r2SCAN+rVV10 predicts that Cu$_3$ZrSe$_3$ (space group P-1, triclinic) (elements: metals) has an energy of the cheapest swap of two unlike atoms of 1.01 eV.
r2SCAN gives an Y$_2$Pd$_4$Zn$_3$(150) slab (space group Cmce, orthorhombic) a work function of 3.7 eV.
DD-RSH-CAM with spin-orbit coupling gives Mg$_2$CdS$_3$ (space group Cmc2$_1$, orthorhombic) a computed band gap of 4.6 eV.
r2SCAN gives BaPr$_2$ZnS$_5$ (space group I4/mcm, tetragonal) (remark: 4f moments left out) a magnetic moment of 0.0 μB/atom.
HSE06+D3 predicts that Sb3PTe6 (space group P21/m) has a density of 6.33 g/cm³ and an energy above competing phases of 108 meV/atom.
the study of doping limits (r2SCAN, against HSE06's band edges) predicts that Sc$_3$RhO$_6$ (space group R-3, rhombohedral) has a n-type doping limit below the conduction-band bottom of 1.32 eV and a p-type doping limit above the valence-band top of -0.33 eV.
r2SCAN+U+rVV10 gives BaV3O8 (space group P21/m) a density of 4.38 g/cm³ and an energy above competing phases of -21 meV/atom.
r2SCAN gives a Co$_5$Ir$_2$(31-1) slab (space group C2/m, monoclinic) a work function of 5.2 eV.
G0W0@r2SCAN predicts that TlBiF$_4$ (space group P2$_1$/m, monoclinic) has a computed band gap by G0W0 of 6.03 eV.
r2SCAN predicts that Sr2Ca2Bi2O (space group I4/mmm) (remark: no self-trapped carrier was found) has a hole self-trapping energy of 0.00 eV.
r2SCAN+rVV10 gives the (110) surface of Cu2CdSiSe4 (space group Pmn21) a surface energy of 0.4 J/m2.
r2SCAN gives LaMgGa (space group P-62m, hexagonal) a bulk modulus of 53 GPa.